Calculated properties

formula	symmetry	functional	result
lithium protactinium chloride (Li₂PaCl₆)	#136	DFT-r2SCAN	principal component of the electric field gradient at the lithium site -0.017 ×10²¹ V/m²; (V_xx − V_yy)/V_zz at the Li site 0.74; magnitude of e²qQ/h at the Li site 0.016 MHz; frequency of the uppermost Li NQR line 0.009 MHz
lanthanum gallium bromide (La₃GaBr₃)	#221	r2SCAN+rVV10	principal component of the electric field gradient at the lanthanum site -17.6 ×10²¹ V/m²; (V_xx − V_yy)/V_zz at the La site 0.00; magnitude of e²qQ/h at the La site 87.6 MHz; frequency of the uppermost La NQR line 18.8 MHz; principal component of the electric field gradient at the gallium site 0.00 ×10²¹ V/m²; principal component of the electric field gradient at the bromine site -5.84 ×10²¹ V/m²
cesium calcium mercury chloride (Cs₃CaHg₂Cl₉)	#164	r2SCAN+rVV10	principal component of the electric field gradient at the calcium site 0.06 ×10²¹ V/m²; (V_xx − V_yy)/V_zz at the Ca site 0.00; magnitude of e²qQ/h at the Ca site 0.060 MHz; frequency of the uppermost Ca NQR line 0.013 MHz
BaAg₁₀In₂ intermetallic	#69	DFT-r2SCAN	principal component of the electric field gradient at the barium site 2.05 ×10²¹ V/m²; (V_xx − V_yy)/V_zz at the Ba site 0.52; magnitude of e²qQ/h at the Ba site 11.7 MHz; frequency of the uppermost Ba NQR line 6.11 MHz; principal component of the electric field gradient at the indium site -3.79 ×10²¹ V/m²; (V_xx − V_yy)/V_zz at the In site 0.80
C₁₃H₁₅ClO	#2	r2SCAN+rVV10	principal component of the electric field gradient at the oxygen site -17.6 ×10²¹ V/m²; (V_xx − V_yy)/V_zz at the O site 0.22; magnitude of e²qQ/h at the O site 10.9 MHz; frequency of the uppermost O NQR line 3.24 MHz; principal component of the electric field gradient at the chlorine site 34.7 ×10²¹ V/m²; (V_xx − V_yy)/V_zz at the Cl site 0.16
LaPdBi₂ intermetallic	#129	r2SCAN+rVV10	principal component of the electric field gradient at the lanthanum site -2.73 ×10²¹ V/m²; (V_xx − V_yy)/V_zz at the La site 0.00; magnitude of e²qQ/h at the La site 13.6 MHz; frequency of the uppermost La NQR line 2.92 MHz; principal component of the electric field gradient at the palladium site 2.66 ×10²¹ V/m²; (V_xx − V_yy)/V_zz at the Pd site 0.00
Ta₂Mo₉ intermetallic	#12	DFT-r2SCAN	principal component of the electric field gradient at the tantalum site 3.45 ×10²¹ V/m²; (V_xx − V_yy)/V_zz at the Ta site 0.42; magnitude of e²qQ/h at the Ta site 265 MHz; frequency of the uppermost Ta NQR line 55.7 MHz
barium silver gallium selenide (Ba₇AgGa₅Se₁₅)	#159	r2SCAN+rVV10	principal component of the electric field gradient at the silver site 12.4 ×10²¹ V/m²; (V_xx − V_yy)/V_zz at the Ag site 0.00